| Compound | Symmetry | Case | Functional | Remark | Result | measured |
|---|---|---|---|---|---|---|
| Ni3In2As | R-3m, #166 | - | vdW-DF2 | - | atomic volume 17.2 A^3/atom | - |
| MgHg2Zn3Te6 | Pmm2 | - | PET-OMat-S (machine-learned potential) | - | compression modulus 37 GPa | - |
| Ni8Li | I4/mmm | - | DFT-r2SCAN | - | atomic volume 10.6 A^3/atom | - |
| Bi2Zr3As | Cmcm, #63 | with the lattice vectors of Zr3Bi2Sb | DFT-r2SCAN | - | average DOS within approximately ±0.4 eV of the Fermi level 0.556 states/eV per atom; G_VRH 50.82 GPa; isotropic Young's modulus in the Voigt–Reuss–Hill (VRH) scheme 124.8 GPa; ν_H 0.228; speed of sound (longitudinal, polycrystalline) 4.105 km/s; speed of sound (shear waves, polycrystal) 2.437 km/s | - |
| A15 AuV3 | - | under uniaxial strain of -0.5% in the [001] direction | DFT-PBEsol | - | average DOS within approximately ±0.2 eV of the Fermi level 1.756 states/eV per atom; strain energy per atom 0.351 meV/atom; σ (uniaxial, tension positive) -1.564 GPa | - |
| Ga2CaAsPO7 | R3, #146 | - | DFT-HSE06 | - | E_form -2.03 eV/atom | - |
| rock salt LiH | - | - | PBEsol+D3(BJ) | - | compression modulus 42 GPa | bulk modulus = 35.7 GPa (NaCl structure) |
| AlFe | Pm-3m, #221 | biaxial ε_∥ = +1.6%, (111) plane | r2SCAN+SOC | doubtful: the run may have ended in a false, metastable or unconverged electronic or spin state | net spin moment 0.91 Bohr magnetons per atom | - |